Relaxed structures from a DFT study of a Si vacancy near the interface of Si2N2O on Si(001)

They can include metastable forms and reference structures, such as a clean host or a free molecule. Learned potentials proposed many of the starting structures, and made any amorphous part.

A periodic cell (H16N100O50Si321, charge +2), relaxed in HSE06:
487
Lattice="11.5491 11.5491 0 -11.5491 11.5491 0 -0.0578 0.2343 28.0609" pbc="T T T"
O -4.208 7.525 0.064
O 7.34 7.501 0.127
N 11.287 11.719 0.116
N -0.227 11.773 0.177
O -5.542 14.5 0.216
Si -4.828 11.027 0.392
N -8.118 14.871 0.404
N 3.491 14.88 0.377
Si -2.057 3.942 0.689
Si 6.528 11.486 0.673
Si -5.676 7.62 0.812
Si -10.237 11.851 0.849
Si -2.075 15.465 0.791
Si 5.87 7.593 0.874
Si 1.354 7.786 0.913
Si 1.379 11.895 0.906
Si 5.091 15.244 0.927
Si 1.349 19.324 0.899
Si -1.076 7.819 1.013
Si -1.834 11.642 0.974
Si 9.684 11.623 0.951
Si -1.084 19.361 1.017
Si 2.026 4.138 1.08
Si 2.067 15.584 1.14
Si -6.649 14.979 1.305
Si -9.668 9.829 2.033
Si 1.901 9.828 2.047
Si 1.063 2.252 2.126
Si -1.926 5.88 2.086
Si -5.573 9.609 2.146
Si 5.948 9.633 2.099
Si 5.825 13.366 2.12
Si -1.922 17.431 2.123
Si -1.995 2.073 2.193
Si -5.926 17.192 2.189
Si 5.586 17.27 2.18
Si -1.778 9.691 2.268
Si -2.241 13.598 2.268
Si -1.807 21.232 2.262
Si 1.941 6.03 2.403
Si 1.607 13.663 2.416
Si 1.92 17.549 2.365
Si -7.658 9.845 3.344
Si -3.903 5.84 3.445
Si 3.903 9.798 3.383
Si -6.66 13.777 3.434
Si 3.781 13.506 3.494
Si -3.894 17.368 3.488
Si -0.072 5.807 3.6
Si 7.774 9.627 3.575
Si -3.732 9.658 3.6
Si 0.105 9.776 3.629
Si 7.657 13.566 3.607
Si -0.064 17.344 3.615
Si 0.087 21.305 3.61
Si 3.883 5.985 3.69
Si -4.172 13.572 3.727
Si -0.305 13.602 3.727
Si 3.83 17.53 3.678
Si -0.249 2.076 3.901
Si -7.558 11.81 4.671
Si -3.853 3.971 4.902
Si -3.857 7.726 4.917
Si -0.006 7.795 4.926
Si 3.887 7.947 4.918
Si -7.665 7.96 4.894
Si 3.839 11.635 4.888
Si 7.723 11.598 4.909
Si -7.558 15.508 4.882
Si 3.847 15.477 4.862
Si -3.859 19.273 4.933
Si -0.005 19.333 4.925
Si 0 0.055 5.035
Si -3.845 11.605 4.969
Si -0.033 11.659 5.014
Si -3.831 15.53 4.979
Si -0.069 15.501 5.044
Si -0.044 4.03 5.102
Si 2.016 3.904 6.237
Si -9.498 11.74 6.174
Si 5.758 15.515 6.244
Si -5.774 7.841 6.295
Si -1.935 7.779 6.303
Si 1.944 7.812 6.267
Si 5.782 7.844 6.318
Si -5.79 11.646 6.267
Si 9.599 11.617 6.346
Si 1.935 11.655 6.293
Si 5.774 11.65 6.252
Si 1.94 15.466 6.257
Si -5.736 15.586 6.347
Si -1.932 19.326 6.307
Si 1.946 19.381 6.256
Si -1.994 3.98 6.365
Si -1.945 11.624 6.357
Si -1.959 15.52 6.385
Si 1.982 5.845 7.589
Si -5.802 5.873 7.629
Si -9.586 9.787 7.577
Si -9.586 13.581 7.635
Si -5.765 13.601 7.622
Si 5.777 13.591 7.609
Si 1.953 17.409 7.594
Si -1.948 2.023 7.669
Si -1.952 5.881 7.709
Si 5.771 5.923 7.708
Si -1.961 9.702 7.695
Si 1.909 9.728 7.65
Si 9.596 9.702 7.693
Si -5.791 9.754 7.668
Si 5.78 9.768 7.667
Si -1.945 13.57 7.69
Si 1.94 13.577 7.651
Si -1.937 17.432 7.716
Si 0.011 2.025 8.979
Si 0.043 5.818 8.966
Si -3.894 5.866 9.031
Si 3.836 5.853 9.033
Si -7.713 9.746 9.016
Si -0.003 9.713 9.022
Si 3.84 9.747 9.016
Si -7.679 13.601 8.999
Si -3.873 13.58 9.029
Si 0.006 13.574 9.007
Si 3.862 13.597 8.993
Si 7.672 13.582 9.013
Si 0.04 17.386 8.986
Si 3.832 17.389 9.002
Si 0.034 21.297 8.972
Si -3.884 9.754 9.051
Si 7.675 9.753 9.06
Si -3.861 17.43 9.068
Si 0.027 7.738 10.314
Si 3.833 7.791 10.338
Si 0.044 19.324 10.297
Si 3.829 19.327 10.32
Si 0.005 0.122 10.351
Si 0.016 3.921 10.387
Si -3.899 7.796 10.358
Si 7.671 7.809 10.383
Si -7.699 11.7 10.367
Si -3.876 11.69 10.416
Si 0 11.662 10.368
Si 3.848 11.701 10.365
Si 7.674 11.696 10.409
Si -7.72 15.48 10.423
Si -3.872 15.478 10.424
Si 0.013 15.477 10.399
Si 3.828 15.478 10.412
Si 7.672 15.478 10.411
Si -1.92 7.743 11.623
Si -1.897 19.318 11.628
Si -5.825 7.75 11.698
Si 1.928 7.782 11.698
Si 5.732 7.752 11.71
Si -9.624 11.734 11.72
Si -1.92 11.672 11.728
Si 1.928 11.73 11.726
Si 9.633 11.676 11.717
Si 1.932 19.33 11.692
Si -1.921 3.911 11.752
Si 1.905 3.916 11.816
Si -5.811 11.696 11.774
Si 5.738 11.697 11.771
Si -5.804 15.451 11.795
Si -1.919 15.462 11.765
Si 1.909 15.466 11.816
Si 5.743 15.45 11.787
Si -1.908 9.667 12.941
Si -1.907 21.231 12.949
Si -1.964 5.875 13.05
Si -5.848 9.693 12.984
Si 5.703 9.699 12.99
Si -9.634 9.762 12.951
Si 1.918 9.76 12.958
Si -1.955 17.436 13.046
Si 1.931 5.89 13.113
Si -5.794 17.388 13.111
Si 1.93 17.439 13.111
Si 5.751 17.387 13.104
Si -1.882 1.999 13.17
Si -1.881 13.547 13.178
Si -9.653 13.561 13.261
Si -5.823 13.576 13.254
Si 1.899 13.56 13.261
Si 5.727 13.576 13.251
Si -3.871 9.55 14.191
Si 7.678 9.556 14.2
Si -7.77 9.708 14.335
Si 3.783 9.706 14.344
Si 0.011 9.838 14.278
Si 0.012 21.39 14.281
Si -0.048 6.005 14.384
Si -0.046 17.552 14.386
Si -3.868 5.787 14.454
Si 3.859 5.813 14.504
Si -3.81 13.501 14.52
Si 7.74 13.498 14.517
Si -3.861 17.345 14.454
Si 3.859 17.363 14.502
Si -0.028 2.05 14.687
Si -7.754 13.541 14.705
Si 3.798 13.541 14.705
Si -0.024 13.597 14.69
Si -3.886 11.373 15.579
Si 7.659 11.375 15.591
Si -3.944 7.758 15.718
Si 3.783 7.809 15.724
Si 7.6 7.762 15.725
Si -0.013 8.008 15.663
Si 3.775 19.363 15.716
Si -0.022 19.557 15.664
Si 0.003 4.199 15.842
Si 0.005 15.746 15.842
Si -3.736 3.899 15.891
Si -7.754 11.444 15.907
Si 3.8 11.446 15.913
Si -0.101 11.499 15.943
Si -3.734 15.455 15.889
Si -0.111 23.052 15.941
Si 3.81 4.011 16.074
Si 3.814 15.559 16.074
Si -1.991 8.231 16.897
Si -5.702 10.687 16.878
Si 5.847 10.684 16.893
Si -1.998 19.78 16.904
Si -5.893 8.172 17.048
Si 1.859 7.866 17.082
Si 5.656 8.17 17.07
Si 1.849 19.415 17.079
Si -2.181 11.122 17.15
Si 9.362 11.121 17.163
Si -5.656 15.226 17.221
Si 5.895 15.209 17.226
Si -1.821 4.431 17.3
Si 1.803 4.643 17.319
Si -9.726 11.099 17.256
Si 1.836 11.101 17.266
Si -1.82 15.98 17.299
Si 1.805 16.188 17.317
N 1.695 6.301 18.023
N 1.919 9.441 17.984
N -2.449 9.596 18.035
N 9.095 9.593 18.047
O 9.279 12.55 18.007
O -2.264 12.557 17.986
N 1.688 17.848 18.017
N 1.889 20.992 17.983
N -5.473 13.744 18.247
H -1.506 3.36 18.266
N 6.079 13.732 18.262
H -1.496 14.909 18.263
Si -1.777 6.588 18.445
O -6.222 7.25 18.409
O 5.334 7.261 18.443
Si -1.79 18.133 18.449
O 1.498 3.495 18.475
O 1.513 15.039 18.473
N -9.618 12.199 18.603
N 1.944 12.197 18.618
N -5.252 16.235 18.628
N 6.305 16.228 18.623
Si -5.398 12.046 18.703
Si 6.148 12.032 18.728
N -3.287 7.16 19.071
N -3.296 18.704 19.087
Si 1.725 2.198 19.408
Si 5.498 5.968 19.436
Si 1.742 13.751 19.418
Si 5.499 17.517 19.412
Si 8.3 8.848 19.474
Si -3.248 8.852 19.456
Si -2.704 13.009 19.464
Si 8.837 12.994 19.488
Si -4.917 14.801 19.498
Si 6.635 14.799 19.505
N -0.521 7.039 19.628
N -6.69 11.212 19.588
N 4.859 11.191 19.612
N -0.533 18.585 19.624
Si 1.123 6.551 19.674
Si 1.672 9.442 19.688
Si -8.234 11.885 19.698
Si 3.322 11.88 19.722
Si 1.111 18.096 19.666
Si 1.654 20.994 19.688
H -3.644 6.679 19.89
O -4.731 9.392 19.923
N -4.059 12.032 19.852
N 7.485 12.016 19.877
N -3.311 14.565 19.944
H -3.642 18.225 19.913
N 4.097 5.122 19.991
O 6.824 9.375 19.965
O 0.094 9.645 20.024
N -8.185 13.591 19.961
N 3.377 13.589 19.978
N 8.236 14.552 19.965
N 4.107 16.673 19.992
O 0.089 21.183 20.08
N 2.123 7.897 20.343
N 2.106 19.444 20.327
O -1.429 12.725 20.423
O 10.11 12.7 20.446
N -9.012 10.617 20.604
N 2.537 10.609 20.621
Si -7.44 14.957 20.645
Si -0.698 8.393 20.7
Si -6.039 10.014 20.734
Si 4.117 14.958 20.665
Si -0.711 19.916 20.724
N 1.34 5.308 20.782
O -5.293 6.478 20.82
Si 5.51 9.989 20.766
O -5.85 14.652 20.839
O 5.708 14.666 20.848
N 1.338 16.856 20.772
N 0.796 2.48 20.921
N -2.316 8.784 20.92
N 0.812 14.042 20.929
O -5.308 17.976 20.872
N -2.323 20.335 20.935
Si 2.996 5.462 21.241
Si 2.994 17.019 21.229
N -6.831 8.601 21.436
N 4.754 8.559 21.481
Si -0.713 2.054 21.58
Si -4.062 11.888 21.561
Si 7.478 11.866 21.589
Si -0.702 13.623 21.562
Si -3.113 14.815 21.651
Si 8.424 14.793 21.677
O -1.515 3.476 21.785
Si 1.335 3.887 21.765
Si 3.092 8.12 21.813
O -1.504 15.045 21.767
Si 1.335 15.454 21.786
Si 3.065 19.672 21.791
N 3.052 3.864 21.872
N 3.053 15.43 21.878
N -5.528 11.145 21.977
N 6.016 11.113 22.006
H -3.862 4.414 22.133
Si -5.654 7.454 22.094
H -3.855 15.986 22.095
Si 5.908 7.38 22.177
O -0.025 8.179 22.167
O -0.079 19.629 22.195
Si -9.135 10.761 22.275
Si 2.42 10.763 22.293
N 8.684 10.948 22.344
N -2.843 10.972 22.3
Si -2.871 9.289 22.449
N 3.076 6.567 22.517
Si 8.667 9.259 22.477
N -3.509 13.317 22.456
N 8.03 13.297 22.48
N 3.058 18.127 22.503
N -4.39 8.482 22.724
N 7.229 8.32 22.814
O -10.473 11.437 22.816
O -7.94 11.668 22.789
O 3.601 11.713 22.759
O 1.074 11.413 22.852
N -9.021 9.231 22.968
N 2.585 9.24 22.996
N -0.808 1.403 23.203
Si -6.413 11.849 23.229
Si 5.126 11.861 23.235
N -0.796 12.97 23.182
Si -2.398 12.262 23.345
H -5.548 14.1 23.269
N 0.786 4.234 23.419
Si 9.126 12.247 23.391
N -6.379 13.556 23.435
N 5.151 13.574 23.397
H 6.023 14.082 23.405
N 0.783 15.831 23.44
N -6.183 6.396 23.465
N 5.367 6.322 23.583
H -4.79 8.863 23.581
Si -0.456 8.068 23.72
Si -0.529 19.544 23.748
H 6.967 8.493 23.782
Si 0.802 1.08 23.87
O -3.62 6.062 23.858
N -1.033 6.494 23.914
N -1.817 9.123 23.885
Si 0.802 12.636 23.876
N -1.838 20.657 23.907
Si 3.74 5.954 24.004
N -9.358 13.662 23.964
N 2.172 13.69 23.96
Si 3.759 17.523 23.98
N -1.165 17.989 23.969
O -3.786 17.168 24.148
Si -7.697 14.145 24.306
Si 3.847 14.158 24.294
N 3.464 4.296 24.446
Si -0.256 5.091 24.382
N 3.472 15.869 24.446
Si -0.282 16.63 24.439
Si -5.038 5.975 24.604
Si 2.184 9.35 24.647
Si 2.099 20.858 24.611
Si 1.866 3.664 24.657
Si 1.864 15.241 24.678
Si -2.353 5.947 24.805
N 0.857 8.216 24.839
N -6.131 11.33 24.835
N 5.405 11.358 24.834
N -2.994 11.568 24.849
N 0.822 19.68 24.823
H -9.952 10.611 24.929
N 8.518 11.569 24.902
Si -5.181 17.446 24.885
Si -2.419 17.378 24.925
N -1.696 4.357 25
H 1.77 10.689 24.953
H -6.47 10.429 25.149
H 5.256 10.407 25.137
N -1.663 15.842 25.098
Si -2.324 10.034 25.243
O 6.535 16.034 25.239
Si 9.208 10.037 25.258
N 3.172 6.771 25.422
O -10.983 12.291 25.443
O 0.54 12.268 25.44
N 3.185 18.337 25.404
O -8.176 9.311 25.707
N 0.654 5.526 25.827
O -5.119 7.123 25.766
O 6.431 7.259 25.777
O 3.43 9.28 25.761
Si 1.48 6.987 25.864
O -5.423 16.186 25.924
N 0.637 17.059 25.887
Si 1.488 18.5 25.875
Si -6.116 12.547 26.03
N -7.432 13.619 25.993
N 4.104 13.632 25.969
O -3.47 9.209 26.077
Si 5.398 12.535 26.071
N -4.659 13.505 26.091
N 6.848 13.512 26.149
O -2.631 6.704 26.221
O 8.123 9.22 26.157
O -1.11 22.031 26.221
N 1.623 3.24 26.339
O -1.14 10.489 26.271
Si -3.273 12.526 26.265
N 9.773 13.292 26.317
N 1.611 14.787 26.348
O -2.673 18.225 26.289
Si -1.808 3.437 26.424
Si 8.237 12.531 26.356
N -1.766 13.281 26.372
Si -0.574 12.02 26.545
Si 10.951 12.021 26.492
Si -1.818 14.968 26.528
Si -3.848 7.721 26.566
Si 6.86 15.178 26.597
Si -3.839 19.299 26.639
Si 3.509 19.515 26.625
Si 3.516 7.927 26.664
Si -4.765 15.036 26.916
Si 2.925 13.989 27.149
Si 0.77 4.443 27.198
Si -8.633 13.979 27.154
Si 0.763 15.954 27.272
N -3.187 3.895 27.357
N 1.946 7.659 27.396
N -3.208 15.446 27.445
N 1.962 19.222 27.385
O -6.069 11.674 27.464
O 5.429 11.685 27.472
O 5.78 15.782 27.595
N -0.772 3.995 27.668
O -6.86 8.083 27.704
H -1.545 8.195 27.665
H -1.548 19.734 27.668
O 4.665 7.96 27.768
O -9.153 12.568 27.832
O 2.395 12.572 27.803
N -0.783 15.507 27.772
N -3.353 11.707 27.889
N 8.126 11.839 27.999

A periodic cell (H16N100O50Si321, charge +1, net moment 1 μB), relaxed in HSE06:
487
Lattice="11.5491 11.5491 0 -11.5491 11.5491 0 -0.0578 0.2343 28.0609" pbc="T T T"
O -4.209 7.529 0.066
O 7.345 7.499 0.131
N -0.236 0.243 0.162
N -0.228 11.77 0.176
O -5.5 14.481 0.228
N -8.065 14.922 0.326
Si -4.827 11.032 0.392
N 3.483 14.881 0.375
Si -2.064 3.924 0.715
Si 6.529 11.49 0.677
Si -5.675 7.624 0.818
Si -2.072 15.464 0.789
Si 5.872 7.595 0.876
Si 1.357 7.777 0.921
Si -10.188 11.906 0.893
Si 1.377 11.89 0.909
Si 5.083 15.24 0.932
Si 1.352 19.322 0.905
Si -1.075 7.813 1.017
Si -1.834 11.641 0.977
Si 9.691 11.663 0.974
Si -1.08 19.366 1.02
Si 2.058 4.059 1.122
Si 2.062 15.58 1.144
Si -6.638 14.989 1.275
Si -9.672 9.832 2.015
Si 1.898 9.822 2.049
Si -1.921 5.874 2.092
Si -5.578 9.615 2.15
Si 5.951 9.635 2.1
Si 5.775 13.356 2.129
Si -1.921 17.433 2.121
Si 9.48 13.628 2.236
Si -5.925 17.193 2.187
Si 5.586 17.27 2.181
Si -1.78 9.687 2.267
Si -2.255 13.597 2.268
Si -1.796 21.247 2.256
Si 1.545 2.15 2.372
Si 1.941 6.001 2.378
Si 1.588 13.661 2.416
Si 1.917 17.545 2.365
Si -7.671 9.846 3.34
Si -3.902 5.835 3.445
Si 3.902 9.796 3.383
Si -6.738 13.775 3.405
Si 3.751 13.5 3.491
Si -3.894 17.367 3.484
Si -0.063 5.795 3.601
Si 7.781 9.632 3.57
Si -3.734 9.658 3.599
Si 0.102 9.773 3.63
Si 7.594 13.558 3.597
Si -0.067 17.348 3.617
Si 0.093 21.324 3.613
Si -0.255 2.084 3.743
Si 3.872 5.981 3.679
Si -4.207 13.567 3.702
Si -0.321 13.603 3.725
Si 3.828 17.529 3.678
Si -7.571 11.813 4.669
Si -3.869 3.96 4.897
Si -3.861 7.723 4.914
Si -0.007 7.785 4.918
Si 3.885 7.94 4.912
Si -7.667 7.962 4.891
Si 3.83 11.632 4.889
Si 7.708 11.6 4.907
Si -7.574 15.505 4.874
Si 3.839 15.473 4.859
Si -3.859 19.275 4.926
Si -0.006 19.345 4.918
Si -0.013 0.118 4.989
Si -3.852 11.611 4.959
Si -0.039 11.659 5.011
Si -3.841 15.518 4.964
Si -0.076 15.502 5.042
Si -0.049 3.974 5.052
Si 1.997 3.898 6.215
Si -9.522 11.745 6.152
Si 5.75 15.515 6.244
Si -1.989 3.966 6.335
Si -5.778 7.839 6.292
Si -1.936 7.774 6.296
Si 1.94 7.809 6.262
Si 5.78 7.841 6.311
Si -5.798 11.642 6.257
Si -1.952 11.623 6.35
Si 5.767 11.644 6.254
Si 9.601 11.624 6.322
Si 1.928 11.652 6.293
Si 1.934 15.466 6.255
Si -5.746 15.58 6.331
Si -1.932 19.328 6.302
Si 1.942 19.383 6.252
Si -1.97 15.517 6.376
Si 1.973 5.835 7.575
Si -5.81 5.871 7.627
Si 1.903 9.723 7.647
Si -9.594 9.796 7.563
Si -9.592 13.581 7.623
Si -5.77 13.598 7.613
Si 1.934 13.575 7.649
Si 5.771 13.589 7.606
Si 1.947 17.41 7.59
Si -1.955 2.021 7.656
Si -1.954 5.866 7.688
Si 5.766 5.916 7.697
Si -1.966 9.698 7.687
Si 9.593 9.711 7.677
Si -5.794 9.754 7.663
Si 5.772 9.762 7.666
Si -1.951 13.568 7.685
Si -1.944 17.43 7.708
Si 0.005 2.024 8.968
Si 0.037 5.814 8.955
Si 3.828 5.848 9.021
Si -3.894 5.86 9.02
Si -7.722 9.747 9.006
Si -0.01 9.71 9.017
Si 3.834 9.742 9.015
Si -3.889 9.75 9.046
Si -7.686 13.599 8.99
Si -3.88 13.578 9.023
Si 0 13.572 9.003
Si 3.857 13.595 8.99
Si 7.669 13.581 9.007
Si 0.033 17.385 8.981
Si 3.826 17.389 9.001
Si 0.028 21.298 8.962
Si 7.674 9.753 9.05
Si -3.868 17.428 9.061
Si 0.001 0.122 10.343
Si 0.021 7.733 10.306
Si -3.9 7.79 10.349
Si 3.828 7.785 10.332
Si 0.038 19.325 10.289
Si 3.823 19.33 10.314
Si 0.011 3.917 10.379
Si 7.668 7.809 10.375
Si -7.703 11.7 10.36
Si -3.88 11.688 10.41
Si -0.004 11.66 10.364
Si 3.844 11.698 10.363
Si 7.671 11.694 10.404
Si -7.723 15.477 10.415
Si -3.875 15.477 10.419
Si 0.009 15.476 10.396
Si 3.824 15.477 10.41
Si 7.669 15.475 10.405
Si -1.924 7.741 11.619
Si -1.901 19.318 11.623
Si -1.924 3.909 11.747
Si -5.828 7.748 11.691
Si 1.923 7.778 11.692
Si 5.729 7.751 11.704
Si -9.628 11.732 11.714
Si -1.923 11.67 11.725
Si 1.924 11.727 11.723
Si 9.63 11.674 11.712
Si 1.926 19.331 11.687
Si 1.902 3.915 11.809
Si -5.815 11.694 11.769
Si 5.736 11.695 11.767
Si 5.74 15.449 11.783
Si -5.808 15.45 11.79
Si -1.923 15.461 11.761
Si 1.904 15.465 11.813
Si -1.911 9.665 12.937
Si -9.638 9.761 12.948
Si -1.91 21.23 12.946
Si -1.966 5.873 13.046
Si -5.851 9.691 12.979
Si 5.701 9.696 12.987
Si 1.916 9.756 12.955
Si -1.958 17.436 13.043
Si 1.928 5.887 13.109
Si -5.797 17.387 13.107
Si 1.927 17.44 13.107
Si 5.748 17.386 13.1
Si -1.884 1.997 13.166
Si -1.884 13.546 13.175
Si -5.825 13.575 13.249
Si 5.725 13.575 13.248
Si -9.656 13.559 13.256
Si 1.896 13.559 13.259
Si -3.874 9.549 14.188
Si 7.675 9.555 14.199
Si -7.773 9.707 14.332
Si 3.781 9.703 14.342
Si 0.009 9.835 14.276
Si 0.008 21.389 14.28
Si -0.05 6.002 14.382
Si -0.049 17.553 14.384
Si -3.871 5.787 14.451
Si 3.857 5.813 14.502
Si -3.813 13.5 14.518
Si 7.739 13.496 14.515
Si -3.863 17.346 14.452
Si 3.856 17.363 14.5
Si -0.029 2.049 14.684
Si -7.757 13.54 14.702
Si 3.796 13.54 14.703
Si -0.026 13.596 14.688
Si -3.888 11.372 15.577
Si 7.658 11.374 15.592
Si -3.945 7.758 15.716
Si 3.783 7.807 15.724
Si 7.599 7.761 15.726
Si -0.014 8.006 15.662
Si 3.772 19.363 15.715
Si -0.024 19.557 15.664
Si 0.003 4.197 15.841
Si 0.004 15.747 15.841
Si -3.738 3.898 15.888
Si -7.756 11.443 15.905
Si 3.8 11.444 15.912
Si -0.102 11.497 15.941
Si -3.736 15.455 15.887
Si -0.112 23.051 15.942
Si 3.809 4.01 16.073
Si 3.813 15.559 16.073
Si -1.991 8.229 16.896
Si -5.703 10.687 16.876
Si 5.846 10.684 16.896
Si -2 19.78 16.908
Si -5.894 8.172 17.047
Si 1.858 7.864 17.082
Si 5.656 8.17 17.072
Si -2.182 11.121 17.148
Si 1.847 19.416 17.08
Si 9.362 11.12 17.166
Si -5.657 15.228 17.221
Si 5.896 15.207 17.227
Si -1.822 4.43 17.297
Si 1.803 4.641 17.32
Si -9.727 11.101 17.258
Si 1.835 11.099 17.266
Si -1.821 15.982 17.299
Si 1.805 16.189 17.316
N 1.696 6.299 18.025
N 1.917 9.44 17.985
N -2.448 9.594 18.034
O 9.279 12.549 18.01
O -2.263 12.555 17.984
N 1.686 17.849 18.018
N 1.888 20.993 17.985
N 9.096 9.593 18.052
N -5.473 13.745 18.247
H -1.509 3.359 18.264
N 6.082 13.731 18.264
H -1.498 14.909 18.261
Si -1.775 6.587 18.445
O -6.221 7.248 18.408
O 5.336 7.26 18.447
O 1.5 3.495 18.478
O 1.514 15.038 18.472
Si -1.789 18.134 18.454
N -9.618 12.2 18.606
N 1.945 12.196 18.618
N -5.25 16.236 18.629
N 6.308 16.227 18.623
Si -5.399 12.045 18.703
Si 6.151 12.031 18.733
N -3.285 7.157 19.07
N -3.293 18.705 19.096
Si 1.725 2.2 19.415
Si 5.5 5.968 19.441
Si 1.743 13.751 19.417
Si 5.501 17.516 19.412
Si 8.304 8.85 19.483
Si -3.247 8.85 19.456
Si -2.703 13.008 19.463
Si 8.84 12.994 19.492
Si -4.916 14.802 19.497
Si 6.638 14.799 19.507
N -0.519 7.037 19.627
N -6.691 11.21 19.587
N 4.862 11.191 19.616
N -0.532 18.585 19.629
Si 1.125 6.548 19.677
Si 1.673 9.44 19.69
Si -8.234 11.884 19.701
Si 3.323 11.879 19.723
Si 1.112 18.096 19.668
Si 1.654 20.994 19.691
N -4.058 12.03 19.849
H -3.641 6.677 19.89
O -4.729 9.389 19.921
N 7.489 12.016 19.882
N -3.31 14.563 19.943
H -3.639 18.226 19.921
N 4.1 5.121 19.994
O 6.826 9.376 19.969
O 0.096 9.641 20.029
N -8.184 13.59 19.965
N 3.379 13.588 19.977
N 8.238 14.552 19.968
N 4.109 16.673 19.992
O 0.089 21.182 20.084
N 2.128 7.895 20.343
N 2.107 19.444 20.329
O -1.427 12.725 20.421
O 10.113 12.701 20.449
N -9.013 10.618 20.607
N 2.538 10.609 20.621
Si -0.696 8.388 20.703
Si -6.038 10.011 20.733
Si -7.438 14.955 20.651
Si 4.119 14.957 20.665
Si -0.71 19.917 20.732
N 1.341 5.308 20.787
O -5.291 6.478 20.819
Si 5.513 9.99 20.772
O -5.847 14.652 20.838
O 5.709 14.665 20.847
N 1.341 16.855 20.771
N 0.797 2.483 20.928
N -2.315 8.78 20.919
N 0.814 14.042 20.927
O -5.306 17.977 20.877
N -2.321 20.336 20.946
Si 2.998 5.462 21.245
Si 2.996 17.018 21.23
N -6.83 8.6 21.435
N 4.759 8.56 21.486
Si -0.711 2.054 21.587
Si -4.059 11.884 21.56
Si 7.483 11.866 21.596
Si -0.7 13.621 21.562
Si -3.112 14.812 21.651
Si 8.426 14.793 21.682
O -1.513 3.477 21.788
Si 1.335 3.89 21.778
Si 3.096 8.119 21.815
O -1.504 15.043 21.765
Si 1.337 15.453 21.787
Si 3.067 19.672 21.794
N 3.053 3.864 21.874
N 3.054 15.429 21.877
N -5.526 11.142 21.973
N 6.02 11.115 22.009
H -3.862 4.414 22.135
Si -5.652 7.452 22.096
H -3.854 15.982 22.097
Si 5.912 7.381 22.186
O -0.026 8.168 22.17
O -0.077 19.631 22.202
Si -9.137 10.76 22.279
Si 2.422 10.761 22.294
N -2.84 10.969 22.297
N 8.688 10.95 22.353
N 3.083 6.566 22.518
Si -2.867 9.286 22.451
Si 8.674 9.264 22.493
N -3.506 13.313 22.454
N 8.033 13.298 22.486
N 3.062 18.126 22.503
N -4.386 8.478 22.725
N 7.235 8.321 22.824
O -10.472 11.437 22.822
O 1.077 11.415 22.849
O -7.938 11.664 22.792
O 3.604 11.711 22.757
N -9.019 9.23 22.97
N 2.584 9.238 22.994
N -0.806 1.404 23.207
Si -6.41 11.851 23.223
Si 5.127 11.862 23.237
N -0.794 12.968 23.181
Si -2.395 12.259 23.345
H -5.541 14.096 23.28
N 0.789 4.242 23.43
Si 9.129 12.249 23.403
N -6.384 13.559 23.411
N 5.149 13.576 23.395
H 6.023 14.08 23.419
N 0.784 15.831 23.437
N -6.178 6.394 23.465
N 5.371 6.323 23.59
H -4.779 8.848 23.59
Si -0.453 8.059 23.726
H 6.972 8.491 23.793
Si -0.524 19.548 23.757
Si 0.801 1.079 23.881
O -3.616 6.057 23.862
N -1.028 6.489 23.929
N -1.813 9.12 23.884
Si 0.804 12.635 23.877
N -1.824 20.669 23.923
Si 3.743 5.953 24.01
N -9.359 13.663 23.96
N 2.173 13.691 23.958
Si 3.763 17.522 23.982
N -1.163 17.992 23.971
O -3.783 17.163 24.152
Si -7.696 14.144 24.295
Si 3.847 14.157 24.299
N 3.466 4.295 24.444
Si -0.248 5.09 24.411
N 3.472 15.868 24.445
Si -0.278 16.632 24.436
Si -5.034 5.975 24.609
Si 2.185 9.342 24.649
Si 2.104 20.859 24.616
Si 1.867 3.663 24.666
Si 1.864 15.243 24.679
Si -2.351 5.941 24.814
N 0.861 8.205 24.841
N -6.116 11.332 24.826
N 5.408 11.36 24.834
N -2.989 11.565 24.847
N 0.828 19.679 24.828
H -9.949 10.612 24.932
N 8.527 11.572 24.913
Si -5.176 17.448 24.893
Si -2.415 17.376 24.928
N -1.693 4.355 25.014
H 1.764 10.679 24.951
H -6.447 10.428 25.14
H 5.258 10.408 25.137
N -1.656 15.841 25.094
Si -2.32 10.031 25.244
O 6.531 16.037 25.246
Si 9.229 10.05 25.284
N 3.174 6.77 25.426
O 0.544 12.264 25.439
N 3.192 18.338 25.405
O -10.985 12.287 25.45
O -8.171 9.311 25.709
O -5.117 7.128 25.763
O 6.444 7.265 25.776
O 3.436 9.279 25.754
N 0.656 5.519 25.859
Si 1.482 6.979 25.878
O -5.42 16.19 25.933
N 0.647 17.054 25.88
Si 1.495 18.498 25.878
Si -6.11 12.548 26.024
N -7.423 13.617 25.973
N 4.104 13.629 25.971
O -3.468 9.209 26.075
Si 5.404 12.536 26.074
N -4.651 13.506 26.079
N 6.852 13.513 26.146
O -2.634 6.703 26.226
O 8.141 9.221 26.169
N 1.618 3.233 26.336
O -1.135 10.486 26.268
Si -3.268 12.525 26.263
N 9.779 13.3 26.328
N 1.61 14.783 26.347
O -2.667 18.222 26.291
O -1.107 22.055 26.268
Si -1.806 3.444 26.446
Si 8.245 12.537 26.369
N -1.76 13.279 26.365
Si -0.571 12.017 26.546
Si 10.971 12.047 26.536
Si -1.81 14.966 26.524
Si -3.847 7.722 26.57
Si 6.863 15.177 26.605
Si -3.828 19.301 26.646
Si 3.512 19.516 26.63
Si 3.518 7.929 26.666
Si -4.755 15.033 26.915
Si -8.618 13.989 27.142
Si 0.778 4.419 27.241
Si 2.924 13.986 27.152
Si 0.767 15.952 27.272
N -3.191 3.9 27.366
N 1.951 7.671 27.398
N -3.197 15.449 27.435
N 1.968 19.216 27.387
O -6.063 11.675 27.455
O 5.434 11.681 27.47
O 5.773 15.77 27.598
N -0.777 3.994 27.692
O -6.856 8.085 27.704
H -1.545 8.197 27.669
H -1.542 19.726 27.669
O 4.674 7.965 27.763
O -9.138 12.579 27.811
O 2.393 12.57 27.805
N -0.778 15.504 27.77
N -3.352 11.709 27.886
N 8.127 11.85 28.007
